First-principles data

1. B-doped wurtzite Al$_{0.75}$Sc$_{0.25}$N with B on 8.33% of cation sites, film orientation (0001), 0% biaxial strain, Al$_{32}$Sc$_{12}$B$_4$N$_{48}$ simulation cell, one quasi-random structure: r2SCAN+rVV10 (remark: not checked against measurements) longitudinal sound speed along c at open circuit 9.36 km/s
2. H$_3$PO$_4$ attack on Si(OH)$_3$-OB(OH)$_3$⁻, a cluster representing borosilicate glass, with Si–O bond breaking in aqueous medium, extra explicit waters: 3, etchant: 1 M, mechanism: associative: LC-ωPBE-D3(BJ)/SMD//B3LYP-D4 (remark: this method missed its lab check) Gibbs energy of the product complex relative to the separated reactants (25 °C) -5.8 kJ/mol